LiAu(OH)2 (Pccm) was studied in r2SCAN+D4, where its formation energy per atom equals -1.07 eV per atom.
Ag<sub>2</sub>TeBr<sub>6</sub> (C2/m) was studied in r2SCAN+rVV10, where its m<sub>h</sub>* along the heaviest direction equals 2.96 m_e, its VB1–VB2 splitting at the VBM equals 0.27 eV, its smallest vertical gap to the next band up among states near the conduction band edge equals 0.24 eV, its minimum splitting between the top two valence bands near the VBM equals 0.04 eV and its average in-plane m<sub>h</sub>* equals 2.54 m_e.
KCuSi<sub>2</sub> (Ama2) was studied in DFT-r2SCAN, where its net magnetization equals 0.00 Bohr magnetons per atom.
Within linear response in r2SCAN, SrRh<sub>3</sub>B<sub>2</sub> (P6/mmm) is found to have an electron-phonon coupling strength of 0.15.
TlBaI<sub>3</sub> (P4/nmm) was studied in r2SCAN+rVV10, where its formation energy per atom equals -1.51 eV per atom.
Within the learned potential PET-MAD, at its own relaxed structure and not DFT's, ReGe (P2<sub>1</sub>3) is found to have a volume V after geometry optimisation with a machine-learned force field of 14.84 Å³ per atom, a MLIP formation energy (MLIP-relaxed structures) of 0.161 eV per atom and a machine-learned force field energy above the hull of competing phases at MLFF-optimised geometries of 161 meV/atom.
Within DFT-r2SCAN, HgPSeS<sub>2</sub> (P-1) is found to have an electron density-of-states effective mass of 0.71 m_e, a m*<sub>e</sub> along the lightest axis of 0.28 m_e, a m*<sub>e</sub> along the heaviest axis of 1.72 m_e, an energy of the next band above the CBM at the same k-point, relative to the CBM of 0.55 eV, a DOS effective mass m<sub>d</sub>* for holes of 1.44 m_e and a hole effective mass in the lightest direction of 0.34 m_e.
Zr<sub>2</sub>NbC<sub>3</sub> (P-3m1) was studied in DFT-r2SCAN, where its volume per atom equals 12.4 Å³ per atom.
PbSiP (P-3m1) was studied in optB86b-vdW, where its formation energy per atom equals -0.07 eV per atom.
NaLaCu<sub>2</sub>P<sub>2</sub> (P-3m1) was studied in DFT-r2SCAN, where its ρ<sub>calc</sub> equals 5.09 g/cm³, its decomposition energy (negative if stable) equals -12 meV/atom, its cohesive energy (E<sub>coh</sub>) equals 4.09 eV per atom and its density of states at the Fermi level equals 0.11 per eV per atom.
Within DD-r2SCANH with spin-orbit coupling, Li<sub>2</sub>AuPS<sub>4</sub> (C2) is found to have a calculated E<sub>gap</sub> of 3.11 eV.
Nb<sub>2</sub>Be<sub>3</sub> (Fdd2) was studied in r2SCAN with spin-orbit coupling, where its average spin splitting at the Fermi level (r2SCAN) equals 16 meV.
ZrPdGa (P-62m) was studied in DFT-r2SCAN, where its net magnetization equals 0.00 Bohr magnetons per atom.
W(BO<sub>3</sub>)<sub>2</sub> (P-3) was studied in DFT-r2SCAN, where its high-frequency relative permittivity equals 4.05.
Within r2SCAN+rVV10, La<sub>2</sub>RhBi<sub>4</sub> (P-4m2) is found to have a net magnetization of 0.00 Bohr magnetons per atom.
Na3MnO4F2 (C2) was studied in r2SCAN+rVV10, where its volume per atom equals 13.9 Å³ per atom.
Within r2SCAN+rVV10, for the best-conducting or the mean polarisation, MgIn<sub>2</sub>Te<sub>3</sub> (I4/mmm) (wavelength: 700, thickness: 10) is found to have an energy of the first plasmon for the polarisation of highest conductivity or averaged over polarisations of 1.59 eV.
In the lab, Cu3AsS4 (orthorhombic, Pmn21) shows a density of 4.37 g/cm³ (experimental). Within DFT-r2SCAN, Cu<sub>3</sub>AsS<sub>4</sub> (P-43m) is found to have a ρ<sub>calc</sub> of 4.47 g/cm³ and a density of states at the Fermi level of 0.25 per eV per atom.
Within DFT-r2SCAN, Li<sub>4</sub>SrAs<sub>2</sub> (R-3m) is found to have a volume per atom of 19.2 Å³ per atom.
Hf3ReRu2Si3 (Amm2) was studied in r2SCAN+rVV10, where its ω<sub>p</sub> (maximum over directions) equals 5.17 eV and its difference between the maximum and minimum plasma frequencies equals 3.43 eV.
Within r2SCAN+rVV10, Li<sub>2</sub>PtGa<sub>2</sub> (R-3m) is found to have a calculated E<sub>gap</sub> of 0.00 eV.
AgBiSnS<sub>3</sub> (Pmn2<sub>1</sub>) was studied in DFT-r2SCAN, where its ρ<sub>calc</sub> equals 5.34 g/cm³, its decomposition energy (negative if stable) equals 61 meV/atom and its cohesive energy (E<sub>coh</sub>) equals 3.20 eV per atom.
Sr2Pd2Cd (Immm) was studied in DFT-r2SCAN, where its width of the photon-energy interval showing hyperbolic behaviour equals 0.00 eV, its chroma in the L*a*b* color space equals 9, its CIELAB L* equals 75, its redness (a*) equals -6, its b* value equals 7 and its lowest plasma energy E<sub>p</sub> over electric-field directions equals 3.92 eV.
Rb<sub>2</sub>PbF<sub>4</sub> (Pnma) was studied in DFT-r2SCAN, where its ε<sub>s</sub> equals 11.1.